Calculated properties

r2SCAN+rVV10 gives one H2O molecule in organosilicate glass (SiCOH) with one methyl group to each Si (modelled as Si22C22O33H66) (at one cell's bottleneck, centred 1.65 Å from the nearest atom of the undisturbed glass, closest contact H to H 2.07 Å) (remark: the glass is a bond-switching model; a lower path may be missing) a site-to-site jump distance across the barrier of 2.7 Å, a Δr_max of the glass atoms (initial to final state of the jump) of 1.1 Å, a single-hop migration barrier from the shallower site (coarser settings) of 0.04 eV and a hopping barrier for that one jump from its deeper minimum, using coarser settings of 0.12 eV. DFT-r2SCAN predicts that an In atom (bonded to 5 O; 3.67 Å from the defect) at an O vacancy holding one H (charge -1; as H on metal; the missing O was bonded to 3 In and 1 Zn; nearest metals In at 1.9 Å, In at 2.2 Å, In at 2.2 Å, In at 2.4 Å and Zn at 2.9 Å) in a-In–Ga–Zn–O with cation ratio In:Ga:Zn = 4:2:3 (remark: not checked against measurements; a learned potential made the glass; it may ionize in a larger cell; metals trap two of the electrons, and in HSE06 such forms are almost never as stable as charge +1; without the cell's charged background, about 0.2 eV higher per unit of positive charge; with the core hole its sign may differ) has an initial-state In 1s core-level binding energy shift relative to the In average in the defect-free film of -0.18 eV and an initial-state contribution to the In 1s binding energy shift, referenced to the same atom with no defect present of -0.14 eV. a mean-field microkinetic model on rev-vdW-DF2 (worse than guessing on published processes) predicts that thermal ALD of Ru on Ru(0001) from Ru(cymene)(tmm), then O2, then CH3OH (doses: 10 Pa for 2 s then 100 Pa for 10 s then 100 Pa for 10 s, with 5 s purges, cymene: p-cymene, tmm: trimethylenemethane) (remark: this model missed its lab check; the model has no sink for the precursor's carbon, so any that stays limits growth; self-limited growth) has a net Ru deposition per ALD cycle at 200 °C of 1.1 atoms/nm², a net Ru deposition per ALD cycle at 300 °C of 1.2 atoms/nm² and a net Ru deposition per ALD cycle at 400 °C of 0.93 atoms/nm². ωB97M-V without VV10//ωB97X-D3(BJ) gives gaseous TaF5 (name: tantalum pentafluoride) a dipole moment of 0.00 D. RPBE on rescaled rev-vdW-DF2 geometries predicts that a single Cu-for-Mo substitution 3.1 Å under the terminating Si plane of tetragonal MoSi2(112) (remark: the same calculation in rev-vdW-DF2 missed its lab check on pure metals) has a substitution energy of Cu for Mo relative to bulk Cu and bulk Mo of 2.35 eV and an energy of the impurity at this site relative to the same kind of site 5.0 Å deep (negative means more stable here) of -0.49 eV. LAK on r2SCAN geometries gives an In atom (neighbours O at 2.11, 2.12, 2.12, 2.22 and 2.24 Å; nearest metal Ga at 3.35 Å; 4.34 Å from the defect) at an O vacancy (charge +1; the missing O was bonded to 1 In, 1 Ga and 2 Zn; nearest metals In at 1.9 Å, Zn at 2.3 Å, Zn at 2.4 Å, Ga at 2.7 Å and Zn at 3.6 Å) in amorphous InGaZnO4 of low density (5.24 g/cm³) (remark: not checked against measurements; a learned potential made the glass; the isotropic part lacks core polarization; this form is never the stable one in HSE06) an A_iso(¹¹⁵In) of 56.1 MHz, a ¹¹⁵In HFCC (smallest-magnitude principal component) of 55.6 MHz, an intermediate-magnitude principal value of the ¹¹⁵In hyperfine tensor of 55.9 MHz and a principal ¹¹⁵In hyperfine coupling constant of greatest magnitude of 56.7 MHz. PBEsol + dilute-defect thermodynamics predicts that molybdenum on the aluminum site (Mo_Al) in Mo3Al (space group Pm-3n) (remark: not checked against measurements) has an E_f,eff (low T, stoichiometric composition) of 1.36 eV. RPBE-D3//r2SCAN+rVV10 predicts that NH2 on amorphous SiO2 with 4.1 Si-CH3 groups/nm² (coverage 0.69 per nm², intact) (remark: not checked against measurements; one small patch, and a learned potential made the glass) has an E_ad (negative values indicate attraction to the surface) of -0.35 eV. r2SCAN + T-matrix and Boltzmann transport gives a tin atom occupying an antimony lattice site (Sn_Sb) in cubic AlSb (charge -1, no free-carrier scattering, 1e20 defects/cm³) (remark: this method missed its lab check on dopants that give free carriers; the defect's scattering is probably a little low; the change in the bonds probably reaches beyond the atoms calculated) a mean inverse phonon lifetime at 0.5 THz from defect-induced force-constant changes alone of 0.0045 ns⁻¹, a mean inverse phonon lifetime at 1 THz from defect-induced force-constant changes alone of 0.083 ns⁻¹, a mean inverse phonon lifetime at 1.5 THz from defect-induced force-constant changes alone of 1.5 ns⁻¹, a mean inverse phonon lifetime at 2 THz from defect-induced force-constant changes alone of 13 ns⁻¹ and a mean inverse phonon lifetime at 3 THz from defect-induced force-constant changes alone of 12 ns⁻¹. LAK on r2SCAN geometries predicts that an In atom (with a share of the trapped electrons; neighbours O at 2.09, 2.13, 2.24, 2.30 and 2.48 Å; nearest metal In at 2.82 Å; 5.06 Å from the defect) at interstitial H (charge -1; as a hydroxyl; nearest metals In at 2.4 Å, In at 2.6 Å, In at 2.6 Å, In at 2.9 Å and In at 3.0 Å) in amorphous In-Zn oxide (In:Zn = 5:1) (remark: such values missed their lab check, which had only other elements; a learned potential made the glass; it may ionize in a larger cell; metals trap two of the electrons, and in HSE06 such forms are almost never as stable as charge +1; includes a lasting rearrangement of the glass) has a QCC C_Q for In-115 of 263 MHz and an EFG asymmetry parameter η of 0.65. harmonic transition-state theory on rev-vdW-DF2 predicts that the dissociation of adsorbed BH into adsorbed B and H on Cu(111) (remark: this method missed its lab check on barriers) has a decadic logarithm of the forward rate coefficient in s⁻¹ at 200 °C of -0.4, a decadic logarithm of the forward rate coefficient in s⁻¹ at 300 °C of 1.9, a decadic logarithm of the forward rate coefficient in s⁻¹ at 400 °C of 3.5 and a log10 of the site-normalized backward rate constant in s⁻¹ at unit coverages, 300 °C of 10.3. PBEsol + Landauer transport predicts that the Σ5 (740)/(810)[001] asymmetric tilt grain boundary in fcc Al (remark: the same calculation in r2SCAN missed its lab check) has a specific resistance of 0.357 fΩ m², an average reflection probability R for electrons incident from the (740) grain of 33.9 %, an average reflection probability R for electrons incident from the (810) grain of 36.2 % and a Landauer conductance per unit area of 0.9816 ×10¹⁵ S/m².